Calculated properties

Within PBEsol+DMFT, AuNb3 [Pm-3n, No. 223] is found to have a maximum dynamically screened moment of a d shell in the paramagnetic state of 0.215 μB, a maximum equal-time d-shell moment of 1.758 μB and a mass enhancement m*/m of 1.165.

ZrMo2Se4Te2 [P3m1] was studied in PBEsol+DMFT, where its maximum dynamically screened moment of a d shell in the paramagnetic state equals 0.392 μB, its maximum equal-time d-shell moment equals 1.911 μB and its mass enhancement m*/m equals 1.134.

Within PBEsol+DMFT, Co2SiGe [P21, No. 4] (keeping the Ru2SiGe lattice) is found to have a maximum dynamically screened moment of a d shell in the paramagnetic state of 0.168 μB, a maximum equal-time d-shell moment of 1.398 μB and a mass enhancement m*/m of 1.431.

Within PBEsol+DMFT, MoW2Se2Te4 [P3m1, No. 156] is found to have a maximum dynamically screened moment of a d shell in the paramagnetic state of 0.061 μB and a maximum equal-time d-shell moment of 1.782 μB.

Within PBEsol+DMFT, PdCo3 [Pmmn, No. 59] is found to have a maximum dynamically screened moment of a d shell in the paramagnetic state of 1.071 μB, a maximum equal-time d-shell moment of 1.705 μB and a mass enhancement m*/m of 2.758.

Within PBEsol+DMFT, FeCs2BrF6 [I4/mmm, No. 139] (uniaxially strained by -2.4% along [110]) is found to have a maximum dynamically screened moment of a d shell in the paramagnetic state of 4.791 μB and a maximum equal-time d-shell moment of 4.811 μB.

FeCuBa2O3S [P4/nmm, No. 129] (-2.4% equibiaxial strain in (100)) was studied in PBEsol+DMFT, where its maximum dynamically screened moment of a d shell in the paramagnetic state equals 4.668 μB and its maximum equal-time d-shell moment equals 4.699 μB.

Within PBEsol+DMFT, V5S2 [I4/mmm, No. 139] is found to have a maximum dynamically screened moment of a d shell in the paramagnetic state of 0.203 μB, a maximum equal-time d-shell moment of 1.885 μB and a mass enhancement m*/m of 1.286.

Within PBEsol+DMFT, Ni7Pt [P-6m2, No. 187] (keeping the CoNi7 lattice) is found to have a maximum dynamically screened moment of a d shell in the paramagnetic state of 0.376 μB, a maximum equal-time d-shell moment of 1.040 μB and a mass enhancement m*/m of 2.045.

Within PBEsol+DMFT, Au3Ni2Y3 [P-62m, No. 189] is found to have a maximum dynamically screened moment of a d shell in the paramagnetic state of 0.023 μB, a maximum equal-time d-shell moment of 0.975 μB and a mass enhancement m*/m of 1.067.

InFe5 [P4/mmm, No. 123] was studied in PBEsol+DMFT, where its maximum dynamically screened moment of a d shell in the paramagnetic state equals 1.955 μB and its maximum equal-time d-shell moment equals 2.418 μB.

Within PBEsol+DMFT, Al5Cr2V2 [Immm, No. 71] (-1% equibiaxial strain in (001)) is found to have a maximum dynamically screened moment of a d shell in the paramagnetic state of 1.100 μB, a maximum equal-time d-shell moment of 2.295 μB and a mass enhancement m*/m of 1.851.